First-principles data

We ran r²SCAN on Sn₂Rb₆O₇ (P2₁) and found that its energy above competing phases is 25 meV/atom.
When NbMg₆O₈ (Cmmm) is calculated with r²SCAN, the bulk modulus is 160 GPa.
We ran Boltzmann equation in r²SCAN+U on CuSiBO₄ (I-4) (temperature: 300) and found that its mean lattice thermal conductivity at 300 K by the Boltzmann equation in r2SCAN+U is 8.52 W/(m K), its lattice thermal conductivity in r2SCAN+U at 300 K in the worst direction is 8.40 W/(m K), its ratio of the best direction's lattice thermal conductivity to the worst's at 300 K by the Boltzmann equation in r2SCAN+U is 1.01, its mean width of the phonons, as a share of their frequency, at 300 K by the Boltzmann equation in r2SCAN+U is 1.97 % and its share of the lattice thermal conductivity that is tunnelling between modes at 300 K by the Boltzmann equation in r2SCAN+U is 3.20 %.
We ran HSE on SrIn2As2 (P63/mmc) and found that its theoretical band gap is 0.27 eV.
When AgCs₂SbTe₄ (Fddd) is calculated with r²SCAN, the density is 4.93 g/cm³, the energy above competing phases is 38 meV/atom and the cohesive energy is 2.59 eV/atom.
We ran r²SCAN on ZrSi₂O₆ (C2/c) and found that its energy of formation is -3.23 eV/atom.
When SiO₄S (Pnma) is calculated with HSE, the theoretical least direct gap is 7.09 eV.
We ran r²SCAN on the (001) surface of TaMo3 (Immm) and found that its surface energy is 3.03 J/m2.
When Al₃Sc₂La₃O₁₂ (Ia-3d) (temperature: 300) is calculated with r²SCAN, the lattice thermal conductivity in its best direction at 300 K by the Boltzmann equation in r2SCAN is 7.19 W/(m K), the share of the heat-carrying phonons' scattering that is by four-phonon collisions at 300 K by the Boltzmann equation in r2SCAN is 3.7 %, the free path beyond which half of the heat is carried at 300 K by the Boltzmann equation in r2SCAN is 236.4 nm, the lattice thermal conductivity along a at 300 K by the Boltzmann equation in r2SCAN is 7.19 W/(m K), the lattice thermal conductivity along b at 300 K by the Boltzmann equation in r2SCAN is 7.19 W/(m K) and the lattice thermal conductivity along c at 300 K by the Boltzmann equation in r2SCAN is 7.19 W/(m K).
We ran r²SCAN+U+rVV10 on nickel gallate (NiGa₂O₄) (Imma) and found that its net moment is 0.00 μB/atom.
We ran r²SCAN on the (0001) facet of Th₈Al₁₂La₆CaNaSi₁₂O₂₀ (R-3m) and found that its work function is 2.05 eV.
When CuAu-I ordered In₀.₅Ga₀.₅As is calculated with r²SCAN+rVV10, the lattice thermal conductivity in its best direction at 300 K by the Boltzmann equation in r2SCAN is 21.80 W/(m K).